formula, space group, case, functional, calculated band-gap energy [eV], observed
ordered Hf0.5Zr0.5S2, C2/m, "uniaxial ε_[010] = -4.5%, ε_⊥ = 0", r2SCAN+D3(BJ), 0.72, -
Hf2La2O7, C2/m, in the unit cell of La2Ti2O7, GW (G0W0 from r2SCAN), 5.28, "Hf2La2O7 (Fd-3m): band gap = 5.6 eV (film, photoconductivity)"
Sr3MgIn2, P4/mmm, -, HSE06, 0.00, -
Pt5NiTi, P4/mmm, -, AM05, 0.00, -
SrMg2P2, P-3m1, "+2.4% uniaxial strain along [0001], other dimensions held", N12-SX, 2.11, -
AgLa, Pm-3m, -, HSE06, 0.00, "band gap = 0 eV (a metal, no gap)"
GaMnGe, P4/nmm, -2.4% biaxial strain parallel to (100), r2SCAN+rVV10, 0.00, -
Ta2TiBaO8, P-3m1, in the unit cell of BaTiV2O8, HSE06, 4.67, -
Sc3YO6, R-3, -, LDA, 4.17, -
ordered ZrS2Br1.5Cl0.5, P1, -, DD-r2SCANH, 3.02, -
CuBaGe3, I4mm, -, TM, 0.00, -
ordered Ba0.5Sr0.5SnS2, P2/m, in the unit cell of BaSrSn2Se4, GW (G0W0 from HSE06), 2.22, -
Pb3Ge2Si, P3m1, on the lattice of Sn3Ge2Si, HSE06, 0.00, -
CuPdV3, I4mm, -, r2SCAN+SOC, 0.00, -
ordered CdSe0.5Te0.5, P3m1, -, PBE0+SOC, 1.39, -
YMgNS, P4/mmm, -, r2SCANh, 1.80, -